First-principles data

Cu in #225, non-close-packed step running along [11-2] on the (111) surface, 1 ML high, unreconstructed by r2SCAN+rVV10 on rescaled PBEsol geometries (remark: not checked against measurements; not resolved from the numerical error) -> step-step interaction coefficient A (energy per unit length A/w², terrace width w) 101 meV Å
HF-mediated Ti–O bond scission in the TiO2 model cluster TiF3-OTi(OH)3 in water, 1 M etchant, 3 more waters treated explicitly, bond from the metal to the incoming group forms first by LC-ωPBE-D3(BJ)/SMD//B3LYP-D4 (remark: this method missed its lab check; includes the metal's uptake of water; the metal may hold too few waters; forms with a further bridge, which can be much lower, were left out) -> Gibbs free energy of the reactant complex relative to the separated reactants at 25 °C -26.0 kJ/mol, relative Gibbs energy of TS1 (Ti-F bond forming and H transfer, 25 °C, separated reactants taken as zero) 5.1 kJ/mol, Gibbs free energy at 25 °C of intermediate Int1 (after the metal binds a new ligand other than water, before bond cleavage) referenced to the infinitely separated reactants -60.1 kJ/mol, ΔG‡(TS2, H transfer) measured from the separated reactants at 25 °C -24.1 kJ/mol, free energy of intermediate 2, with the bond unbroken and a new non-aqua ligand on the metal centre, relative to the isolated reactants at 25 °C -45.6 kJ/mol, ΔG(TS3, Ti–O cleavage) vs. separated reactants at 25 °C -9.8 kJ/mol
an intermediate of the gas-phase ligand exchange Pt(acac)2 + AlI3 → Pt(acac)I + Al(acac)I2, singlet, with both the old and the new bonds, off the path; acac: acetylacetonate by ωB97X-D3(BJ) -> r_Al–O (bond formed during the reaction) 1.88 Å, Mayer bond order of the new Al–O bond made by the reaction 1.28
the Si adatom on Mo/Si-terminated C11b MoSi2(110), ideal cut by r2SCAN + transition-state theory with r2SCAN vibrations (remark: this method missed its lab check on pure metals' adatoms; this ideal face wouldn't be stable in equilibrium) -> log10 of the surface-defect hopping diffusivity in cm²/s at 300 °C, transverse to [-110] -8.7
a regular Hf-O bond near the interface of HfO2 on Si(001), 1.7 Å into the amorphous HfO2 from interface 1, the upper (001) face of Si against HfO2, total charge 0, reaction: among the atoms of Hf-O + HF, a step that breaks Si-O, O-Hf, O-H and Hf-F and forms Si-F, O-H and O-Hf by RPBE (remark: one path at one site in one model; an end point may not be fully relaxed; not checked against measurements) -> reaction energy 1.40 eV
α-quartz SiO2 in P3221, S on O's site next to a vacancy of Si, charge -1, spin 1/2, about C1 symmetry, nucleus: O with 1 Si at 1.58 Å, 2.22 Å from the atom with the most spin by DD-PBE0 on HSE06 geometries (remark: this charge is never the stable one) -> isotropic ¹⁷O HFCC -153 MHz, uniaxial hyperfine constant b of the oxygen-17 nucleus (A∥ = a + 2b) -47.6 MHz, quadrupolar coupling constant χ of oxygen-17 -5.23 MHz, Voronoi atomic spin population ρ 0.291 electrons
hexagonal BN, vacancy–magnesium defect pair (V_B–Mg_B), expt. lattice, Q = -2 by DFT-r2SCAN (remark: such values missed their lab check) -> N 1s EB(defective) − EB(pristine) in the initial-state picture for an atom 3.2 Å from the defect centre -2.15 eV, nitrogen 1s initial-state core-level shift (CLS) in binding energy with respect to the pristine crystal, for the one atom with the lower value among 2 inequivalent types 3.4 Å from the center of the defect -1.60 eV, N 1s BE(defective) − BE(pristine), initial state only, single atom, higher-valued of 2 kinds of site at 3.4 Å from the defect centre -1.00 eV, nitrogen 1s initial-state core-level shift (CLS) in binding energy with respect to the pristine crystal, for the one atom with the lower value among 2 inequivalent types 3.6 Å from the center of the defect -3.20 eV, N 1s BE(defective) − BE(pristine), initial state only, single atom, higher-valued of 2 kinds of site at 3.6 Å from the defect centre -2.03 eV
single Cs atom on free-standing monolayer 1H-MoSe2 with a V_MoSe3 vacancy complex (one Mo and three neighbouring Se, cut from the upper face), adsorbed from below by r2SCAN+rVV10 (remark: this method missed its lab check) -> height above the mid-plane of the sheet -3.37 Å
bare Si0.5Ge0.5(100), with buckled dimers (p(2×2)), C atom (bonded to 3 H and Si; one of 3 alike) of intact adsorbed SiMe3Cl, coverage 0.82 per nm² by r2SCAN ΔSCF on r2SCAN+rVV10 geometries (remark: its lab check passed, but had no case like this; one random arrangement of the alloy; at best metastable, as a reacted form is lower) -> C 1s binding energy (referenced to the vacuum level of the adsorbate-free surface, calibrated to one measured line) 289.72 eV
Si-I, carbon–bismuth defect pair (C_Si–Bi_Si), charge state 0, total spin 1/2, approximate point group C3v by PBEsol on HSE06 geometries -> spin population summed over all Bi atoms 0.08 electrons, spin population summed over all C atoms 0.21 electrons, spin population summed over all Si atoms 0.71 electrons
amorphous Ga-Zn-O with Ga:Zn = 5:1, Ga atom (bonded to 4 O; to 5 O without the defect; 3.87 Å from the defect) at an O vacancy (charge +2; the missing O was bonded to 2 Ga and 1 Zn; nearest metals Ga at 1.8 Å, Zn at 2.4 Å, Ga at 2.5 Å, Ga at 3.2 Å and Ga at 3.5 Å) by LAK on r2SCAN geometries (remark: such values missed their lab check; a learned potential made the glass; the sign means little, as η is near 1) -> ⁷¹Ga NMR quadrupolar coupling parameter C_Q -25.0 MHz
2H-AlN, silicon–scandium defect pair (Si_Al–Sc_Al), charge -1, atom: Si with 3 N at 1.78 to 1.83 Å, 1 Al at 2.56 Å and 1 Sc at 2.59 Å, part of the defect by DFT-r2SCAN -> ground-state Bader charge of Si 1.84 e
AlH3(N(CH3)3) adsorbed on Al-terminated RuAl(100) precovered with 2.5 Me-amd per nm², 1.61 nm² cell, Me-amd: N,N'-dimethylacetamidinate by optB88-vdW//rev-vdW-DF2 (remark: the same calculation in rev-vdW-DF2 missed its lab check on clean surfaces) -> adsorption energy E_ads (negative = bound) -1.67 eV
the first intermediate in the aqueous cleavage of the Si-Sb bond of SiH2(OH)-SbH2 (a cluster model of antimony-doped silicon) by HF2⁻ with NH4⁺, 3 further explicit waters, etchant at 1 mol/L, its parts already together, associative path; at this point: adduct by B3LYP-D4/C-PCM -> Si–Sb(leaving group) distance 2.621 Å, new-bond length d(Si–F) 1.825 Å, angle subtended at the central atom by the added group and the leaving group 88 °
elementary step Hf(HI)NI3* → HfNI3* + HI* on HfN(100) with mixed Hf/N termination by harmonic transition-state theory on rev-vdW-DF2 (remark: this method missed its lab check on barriers; freeing the products takes more than this barrier; only an estimate, as no saddle converged; a reactant or product has no intact minimum) -> log10(kf/s⁻¹) at 200 °C 9.7, log10(kf/s⁻¹) at 300 °C 10.2, log10(kf/s⁻¹) at 400 °C 10.5
monoclinic HfO2, tungsten interstitial defect (W_i), total magnetization (μB): 0 for q = +2, 1 for q = +1 by HISS (remark: other motions may carry the capture; the host also self-traps holes; such barriers missed their lab check, and real ones can be far lower) -> non-radiative hole-capture barrier by Marcus theory, starting from charge state +1 1.70 eV
amorphous Si3N4 with 4.3 NH2 and 4.3 NH per nm², etch step (*N)3SiF + HF(g) → (*N)2SiF2 + *NH (HF breaking the Si-N back bond), at the Si that starts bonded to F at 1.61, N at 1.74, N at 1.74 and N at 1.75 Å, whose 1.75 Å bond breaks, 1.16 nm² cell by transition-state theory on r2SCAN+rVV10 (remark: this method missed its lab check on barriers; a proton is already shared or passed in the adsorbed state; its edge-sharing tetrahedra may be unusually reactive; one patch of a glass that a learned potential made; one site of one small amorphous model; the surface is metastable, as it has a lower form) -> log10 of the elementary-step rate constant in s⁻¹ from the adsorbed state at T = 25 °C -20.6, log10 of the elementary-step rate constant in s⁻¹ from the adsorbed state at T = 250 °C -6.2, log10 of the elementary-step rate constant in s⁻¹ from the adsorbed state at T = 600 °C 1.5
cadmium-doped AlSb (F-43m) with a dopant concentration of 2.7×10²⁰ atoms/cm³ (1.56% of the aluminum replaced), ordered neutral dopants, r2SCAN+rVV10 lattice parameters of the pristine host, spin-orbit coupling neglected by LAK on r2SCAN geometries (remark: not checked against measurements) -> E_VBM − EF 0.107 eV, conduction band minimum relative to the Fermi level 1.687 eV
gas-phase reaction Hf(MeCp)2(CH3)2 + SiF(OH)(OSiH3)2 → Hf(OSiF(OSiH3)2)(MeCp)(CH3)2 + MeCpH, second reactant: a molecular model of a silanol beside a fluoride; surface modeled: silica; MeCpH: 1-methylcyclopentadiene by ωB97X-D3(BJ) -> bond distance d(H–O) (reactant 2, reacting bond) 0.96 Å, Mayer's bond order for the reacting hydrogen-oxygen bond in the second-listed reactant 0.93
TaSi2 in #180, oxygen interstitial defect (O_i), p(H2O) = p(H2) = 1 bar, assuming no compound formation by DFT-r2SCAN (remark: not checked against measurements) -> log₁₀ ceq (dissolved O atoms per host atom, T = 100 °C) -32.3, log₁₀ ceq (dissolved O atoms per host atom, T = 400 °C) -18.8, log₁₀ ceq (dissolved O atoms per host atom, T = 800 °C) -12.4
amorphous Ga-Zn-O with Ga:Zn = 2:1, O atom (neighbours Ga at 1.79 Å (which has 4 O), Zn at 1.89 Å (4 O), Zn at 1.98 Å (4 O)), no defects, quench #7, broadening = 1 eV, energy calibrated to expt. ZnO peak by LAK with a full core hole on r2SCAN geometries (remark: not checked against measurements; a learned potential made the glass) -> O K-edge XAS peak cross-section (1st of 3 peaks) 0.90 Mb, O K-edge XAS peak cross-section (peak 2 of 3) 0.99 Mb, O K-edge XANES intensity at the top of peak 3 of 3 (as a cross section) 0.41 Mb
the reaction Rh(EtCp)(chd)* → Rh(cyclo[CH2CHCHCHCHCH])(EtCp)* + H* on Rh(211) precovered with 7.9 O per nm², 1.78 nm² cell, chd: 1,3-cyclohexadiene by harmonic transition-state theory on rev-vdW-DF2 (remark: this method missed its lab check on clean surfaces' barriers; the layer rearranges into a higher form than its reference, and a lower one may exist; may be too fast, as any rise to the separated fragments isn't counted) -> log10 γ (reaction probability per gas-phase collision with the surface, no blocking by the layer, 300 °C) -3.8
Zn4SeS3 in P-43m, no. 215, B substitutional on Zn, ordered alloy by DFT-HSE06 (remark: a charge may not be stable; this method missed its lab check) -> lowest stable charge state q -1 e
amorphous multicomponent oxide with In, Ga and Zn cations in a mole ratio of 4:2:3, O atom (neighbours Zn at 1.95 Å (which has 4 O), Zn at 2.04 Å (4 O), In at 2.13 Å (6 O), In at 2.32 Å (6 O)), no defects, quench #5, broadening = 1 eV, energy calibrated to expt. ZnO peak by r2SCAN with a full core hole (remark: not checked against measurements; a learned potential made the glass) -> O K-edge XAS peak cross-section (1st of 2 peaks) 1.13 Mb, O K-edge XAS peak cross-section (peak 2 of 2) 0.61 Mb